Computed values

* 4H-SiC (P63mc), -1.2% biaxial strain in the (0001) plane: GFN1-xTB (tight binding) hole mass (harmonic mean over directions) 1.030 m_e, energy relative to the unstrained cell 5.104 meV/atom, mean in-plane stress, positive in tension -6.137 GPa [experimental value: unstrained SiC (4H, P63mc): hole mass = 1 m_e (300 K)]
* ordered W<sub>0.25</sub>Mo<sub>0.75</sub>S<sub>2</sub> (Pmm2, No. 25), +3% equibiaxial strain in (010), other strain components zero: LDA hole mass (harmonic mean over directions) 0.666 m_e
* W<sub>3</sub>S<sub>4</sub>Se<sub>2</sub>, sheet, strained +2.4% along both in-plane axes: GGA-PBEsol hole mass (harmonic mean over directions) 2.072 m_e, energy relative to the unstrained cell 17.04 meV/atom, mean in-plane stress, positive in tension 3.789 N/m
* ZrSnS<sub>4</sub> (P-3m1, No. 164): r2SCAN+rVV10 hole mass (harmonic mean over directions) 0.769 m_e
* ordered Sc<sub>0.5</sub>In<sub>0.5</sub>N (Pmm2, No. 25), +0.75% (001) biaxial strain: GGA-PBEsol (remark: doubtful) hole mass (harmonic mean over directions) 0.817 m_e
* K<sub>2</sub>AuAs (Cmcm, No. 63), +2% (001) biaxial strain: GLLB-SC (remark: doubtful) hole mass (harmonic mean over directions) 2.059 m_e
* geikielite (MgTiO3) (R-3), at 2.5 GPa: GGA-PBEsol (remark: doubtful) hole mass (harmonic mean over directions) 2.398 m_e
* α-magnesium sulfate: GGA-PBEsol (remark: doubtful) hole mass (harmonic mean over directions) 2.110 m_e
* Si (C2/m): GFN1-xTB (tight binding) hole mass (harmonic mean over directions) 0.357 m_e [experimental value: Si (phase not stated): hole mass = 0.16 m_e (lowest hole mass)]
* YIn<sub>3</sub>N<sub>4</sub> (C2/m, No. 12): GGA-PBEsol (remark: doubtful) hole mass (harmonic mean over directions) 0.493 m_e
* Sr2H3I (P-3m1), +2% uniaxial strain along [1-100], other dimensions held: GGA-PBE hole mass (harmonic mean over directions) 0.339 m_e, energy relative to the unstrained cell 1.383 meV/atom, uniaxial stress, positive in tension 1.168 GPa
* Ba<sub>2</sub>TiSnO<sub>6</sub> (P4/mmm, No. 123): GGA-PBE (remark: doubtful) hole mass (harmonic mean over directions) 1.300 m_e
* ordered MgTe<sub>0.5</sub>S<sub>0.5</sub> (P-4m2, No. 115): r²SCAN hole mass (harmonic mean over directions) 0.612 m_e
* Ga<sub>2</sub>AlN<sub>3</sub> (Cc, No. 9), -1% (001) biaxial strain: GGA-PBE hole mass (harmonic mean over directions) 0.480 m_e, energy relative to the unstrained cell 3.177 meV/atom, mean in-plane stress, positive in tension -4.478 GPa
* yttrium tantalate (Cmmm, No. 65): LAK hole mass (harmonic mean over directions) 2.326 m_e
* YSc<sub>2</sub>Al<sub>2</sub>N<sub>5</sub> (R3m, No. 160): GGA-PBE hole mass (harmonic mean over directions) 0.433 m_e
* vacancy-ordered double perovskite rubidium hexabromoplatinate: GGA-PBEsol (remark: doubtful) hole mass (harmonic mean over directions) 1.018 m_e
* ordered Sn<sub>0.25</sub>Ge<sub>0.125</sub>Si<sub>0.625</sub> (Cmm2, No. 35): LDA (remark: doubtful: the gap is so narrow that the bands may be inverted) hole mass (harmonic mean over directions) 0.170 m_e
* YLuSe2F2 (R-3m), -0.8% biaxial strain in the (0001) plane: r2SCAN+D3(BJ) hole mass (harmonic mean over directions) 0.425 m_e
* wurtzite magnesium oxide, fixed ZnO cell: WC hole mass (harmonic mean over directions) 1.048 m_e
* lanthanum scandate (P3m1, No. 156), P = 8 GPa: revPBE (remark: doubtful) hole mass (harmonic mean over directions) 2.059 m_e
* MgGe3Zn2O6 (P3m1), on the lattice of MgSn3Zn2O6: GGA-PBEsol (remark: doubtful) hole mass (harmonic mean over directions) 1.819 m_e
* MgCdTe2 (P3m1), at 8 GPa: optB88-vdW hole mass (harmonic mean over directions) 0.333 m_e
* SnZnO<sub>2</sub> (P4mm, No. 99): PBEsol+D3(BJ) (remark: doubtful) hole mass (harmonic mean over directions) 1.073 m_e
* GeZr<sub>3</sub>O<sub>8</sub> (I4/mmm, No. 139): r²SCAN (remark: doubtful: the gap is so narrow that the bands may be inverted) hole mass (harmonic mean over directions) 1.037 m_e
* ordered In<sub>0.75</sub>Ga<sub>0.25</sub>Se (P3m1, No. 156), +0.5% strain applied along the [0001] axis: PBE+D3 hole mass (harmonic mean over directions) 0.136 m_e
* Ga<sub>6</sub>Al<sub>2</sub>NP<sub>7</sub> (Pm, No. 6), +1.6% equibiaxial strain in (100), other strain components zero: GGA-PBE hole mass (harmonic mean over directions) 0.216 m_e, energy relative to the unstrained cell 5.654 meV/atom, mean in-plane stress, positive in tension 3.069 GPa
* BaPbZr<sub>2</sub>O<sub>6</sub> (Amm2, No. 38), P = 6 GPa: GGA-PBE hole mass (harmonic mean over directions) 1.616 m_e
* Pb2HfTiO6 (Pmm2), -2% uniaxial strain along [010]: GGA-PBEsol hole mass (harmonic mean over directions) 0.471 m_e, energy relative to the unstrained cell 3.605 meV/atom, uniaxial stress, positive in tension -4.155 GPa
* Ga2AlAs3 (Cm), Cm order with 50% unlike pairs: GGA-PBEsol hole mass (harmonic mean over directions) 0.121 m_e
* ordered Sc<sub>0.2</sub>In<sub>0.4</sub>Al<sub>0.4</sub>N (R3m, No. 160): GGA-PBE hole mass (harmonic mean over directions) 0.621 m_e
* LaLuAl<sub>2</sub>O<sub>6</sub> (P4/mmm, No. 123): LDA (remark: doubtful) hole mass (harmonic mean over directions) 0.857 m_e